Calculations on zincblende BSb (gap: G0W0) with r2SCAN with the gap of G0W0@r2SCAN, with independent particles yield a film thickness required to reach an optical density of 3 at 193 nm of 31 nm, a film refractive index at 193 nm of 2.24 and a k (film, λ = 193 nm) of 3.26.
With r2SCAN, quasi-harmonic to first order, we obtain for Hf₂ZrGe₂ (space group P4/mbm) a mean linear thermal expansion coefficient at 300 K from r2SCAN of 8.3 10⁻⁶/K, a linear thermal expansivity α averaged from 300 K to 1000 K using the r2SCAN meta-GGA of 8.6 10⁻⁶/K, an average Grüneisen parameter at 300 K (r2SCAN) of 1.58 and a r2SCAN thermal pressure coefficient at 300 K of 3.33 MPa/K.
Calculations on a (116)-oriented surface of MnPd₆Tl (space group I4mm) with r²SCAN yield a surface formation energy of 1.35 J m-2.
Calculations on Cu₂GeTeS₂ (space group Imm2) with r2SCAN+rVV10 yield a mass per unit volume of 5.27 g/cc, a formation energy with respect to competing phases of 25 meV/atom and a cohesive energy (E_coh) of 3.79 eV atom⁻¹.
With r²SCAN, we obtain for Sr₇ZrN₆ (space group Pbcn) a mass per unit volume of 4.60 g/cc, a formation energy with respect to competing phases of 28 meV/atom and a cohesive energy (E_coh) of 4.30 eV atom⁻¹.
With HSE06, we obtain for Ag₂ZnSnTe₄ (space group I-4) a theoretical bandgap of 0.85 eV.
Calculations on Pd3Te4 (space group C2/m) with r2SCAN+rVV10 yield a bulk modulus B of 85 GPa.
With r²SCAN, we obtain for CdGeAsP (space group I2₁2₁2₁) a κ_L along a at 300 K (BTE, r2SCAN) of 8.45 W m⁻¹ K⁻¹, a lattice thermal cond. κ_latt ∥ b (T = 300 K, r2SCAN, Boltzmann eq.) of 8.60 W m⁻¹ K⁻¹, a c-axis phonon thermal conductivity κ_ph at T = 300 K (Boltzmann transport equation, r²SCAN meta-GGA) of 7.85 W m⁻¹ K⁻¹, a Λ_50 at 300 K (phonon BTE, r2SCAN) of 256.5 nm, a lattice contribution to the thermal conductivity at 300 K (directional average, single isotope per element, r2SCAN + BTE) of 8.45 W m⁻¹ K⁻¹ and a four-phonon contribution to the total scattering rate of heat-carrying phonons at 300 K (BTE, r2SCAN) of 11.9 %.